With DFT (PBEsol), we obtain for Hf₂NbRh₆Zn₃ (Immm, orthorhombic) (remark: without LO-TO splitting) a highest optical phonon frequency at Γ of 223 1/cm. Calculations on Mg2ScPt3 (P4/mmm) with HSE06 hybrid DFT (remark: without LO-TO splitting) yield a highest optical phonon frequency at Γ of 350 1/cm. With r2SCAN+rVV10, we obtain for FeC₂N₂S₂ (C2/m, monoclinic) (+1.5% uniaxial deformation along [100], cell otherwise fixed) (remark: not the ground state; without LO-TO splitting) a highest optical phonon frequency at Γ of 2149 1/cm. Calculations on Mg₂HgN₂ (C2/m, monoclinic) with DFT (PBEsol) (remark: without LO-TO splitting) yield a highest optical phonon frequency at Γ of 665 1/cm. With r2SCAN meta-GGA, we obtain for MgMn₃Se₃Te (P3m1, trigonal) (remark: not the ground state; without LO-TO splitting) a highest optical phonon frequency at Γ of 292 1/cm. Calculations on VWSi₂C₄ (P3m1, trigonal) with DFT (PBEsol) (remark: without LO-TO splitting) yield a highest optical phonon frequency at Γ of 824 1/cm. With MACE-MPA-0 (machine-learned potential), we obtain for Zr₂PdNi₃In₂ (P4̄m2, tetragonal) (remark: without LO-TO splitting) a highest optical phonon frequency at Γ of 183 1/cm. Calculations on Mg₆TiO₈ (Fm3̄m, cubic) (-1.5% axial strain in the [001] direction) with DFT-LDA (remark: without LO-TO splitting) yield a highest optical phonon frequency at Γ of 671 1/cm. Calculations on Nb₃Co₂Al₃ (P6̄2m, hexagonal) with PET-OMat-S (machine-learned potential) (remark: without LO-TO splitting) yield a highest optical phonon frequency at Γ of 311 1/cm. With HSE06 hybrid DFT, we obtain for BaIn2 (Imma) (+1.5% biaxial strain in the (001) plane) (remark: without LO-TO splitting) a highest optical phonon frequency at Γ of 139 1/cm. With r2SCAN meta-GGA, we obtain for ordered Hf₀.₂₅Zr₀.₇₅GaSb (I4mm, tetragonal) (remark: without LO-TO splitting) a highest optical phonon frequency at Γ of 219 1/cm. With DFT (PBEsol), we obtain for ordered VTa₀.₅Nb₀.₅C₂ (P2/m, monoclinic) (remark: without LO-TO splitting) a highest optical phonon frequency at Γ of 713 1/cm. Calculations on ordered Mg₀.₂Hg₀.₈S₀.₂Te₀.₈ (I4̄m2, tetragonal) with PET-OMat-S (machine-learned potential) (remark: without LO-TO splitting) yield a highest optical phonon frequency at Γ of 258 1/cm. Calculations on hexagonal magnesium boron nitride with DFT (PBEsol) (remark: without LO-TO splitting) yield a highest optical phonon frequency at Γ of 1811 1/cm. Calculations on BaPtZn (P6₃/mmc, hexagonal) (-1% axial strain in the [112̄0] direction) with DFT (PBEsol) (remark: without LO-TO splitting) yield a highest optical phonon frequency at Γ of 185 1/cm. Calculations on Cd4SSeTe2 (Cm) with HSE06 hybrid DFT (remark: without LO-TO splitting) yield a highest optical phonon frequency at Γ of 257 1/cm. Calculations on CsPdO₆Br (P312, trigonal) (using the CsPdO₆I cell parameters) with r2SCAN meta-GGA (remark: without LO-TO splitting) yield a highest optical phonon frequency at Γ of 638 1/cm. Calculations on InBr₂I (C2/m, monoclinic) with r2SCAN+rVV10 (remark: without LO-TO splitting) yield a highest optical phonon frequency at Γ of 163 1/cm. With rVV10, we obtain for MgAt₂ (P4₂/nmc, tetragonal) (remark: without LO-TO splitting) a highest optical phonon frequency at Γ of 291 1/cm. With SevenNet-0 (machine-learned potential), we obtain for AgAl₂O₃Cl (Cm, monoclinic) (remark: without LO-TO splitting) a highest optical phonon frequency at Γ of 848 1/cm. With r2SCAN meta-GGA, we obtain for Cs₂ZnTiTe₄ (I4̄2m, tetragonal) (remark: without LO-TO splitting) a highest optical phonon frequency at Γ of 269 1/cm. With r2SCAN meta-GGA, we obtain for cubic strontium fluoride (Fm3̄m, cubic) (shear strain of +1.5% between the [001] and [110] directions) (remark: without LO-TO splitting) a highest optical phonon frequency at Γ of 290 1/cm. Experiment gives unstrained SrF2 (fluorite, Fm-3m) a highest zone-centre phonon of 383 cm⁻¹ (300 K). Calculations on BaWS4 (I41/amd) with HSE06 hybrid DFT (remark: without LO-TO splitting) yield a highest optical phonon frequency at Γ of 503 1/cm. Calculations on PbZn₃S₂Se₂ (Pm, monoclinic) with r2SCAN meta-GGA (remark: without LO-TO splitting) yield a highest optical phonon frequency at Γ of 325 1/cm.